DFT results

HSE06 predicts that a Zr2PtPdGa2(11-20) slab (space group P-6m2, No. 187) (t_film = 8.9 Å) (remark: doubtful: it includes the strain energy of another functional's geometry) has a surface formation energy of 1.9 J m⁻².
HSE06 gives Sr6AsP2At3 (space group C2/m, No. 12) a heat of formation of -1.6 eV per atom.
r²SCAN gives La3B2N4 (space group Immm, No. 71) an a of 3.632 Å, a unit-cell parameter b of 6.419 Å and a lattice parameter c of 11.00 Å.
BEEF-vdW predicts that Mn8N (space group Fm-3m, No. 225) (remark: doubtful) has a calculated energy band gap of 0.0 eV.
r²SCAN predicts that a neutral vanadium vacancy defect (Va(V)) (6-fold site) in MgV4O10 (space group P-1, No. 2) (relative to the pure elements, supercell of 30 atoms) has a formation enthalpy of 8.6 eV.
vdW-DF2 predicts that a neutral Ca interstitial in Ca2IrO4 (space group Cmmm) (28-atom cell) has an electronic DOS in a window of about ±0.4 eV centered on the Fermi energy of 0.400 states/eV per atom.
MGGAC predicts that a S dopant on a N site (SN) (4-fold site) in Li3H3N2 (space group Pm, No. 6) (1/8 substitution) has a calculated electronic gap between occupied and empty levels of 0.073 eV.
r²SCAN+D3(BJ)-ATM gives a BaSrCdAs2(100) slab (space group Cmc2_1, No. 36) (t_film = 6.7 Å) an ionization potential (IP) of 3.7 eV.
GGA-PBEsol predicts that the (110) surface of K2NaZnF6 (space group Fm-3m) (5.9 Å film) has a calculated energy band gap of 0.0 eV.
PET-OMat-S (machine-learned potential) predicts that a Pb4SnSeTe4(11-20) slab (space group R-3m, No. 166) (t_film = 6.7 Å) has a surface formation energy of 0.4 J m⁻².
HSEsol predicts that Al2AsSb (space group Cm) has an electronic DOS in a window of about ±0.4 eV centered on the Fermi energy of 0.242 states/eV per atom.
r²SCAN gives Sc2Ti3Mn3P4 (space group Pmm2, No. 25) (remark: doubtful) an average volume per atom of 15 Å³ per atom.
r²SCAN gives La4Ag2As4SO (space group Cm, No. 8) an average volume per atom of 24 Å³ per atom.
HISS predicts that a PdFeOTe(100) slab (space group P4/nmm, No. 129) (t_film = 5.8 Å) (remark: doubtful: this k-mesh is coarse for a metal) has a WF of 4.6 eV.
GGA-PBEsol predicts that a (001) slab of KFeCl4 (potassium tetrachloroferrate(III)) (space group P2_1/c, No. 14) (t_film = 9.7 Å) has a surface formation energy of 0.0 J m⁻².
HSE06 gives Ti6In2O (space group P-3m1) (remark: doubtful: it includes the strain energy of another functional's geometry) a heat of formation of -0.8 eV per atom.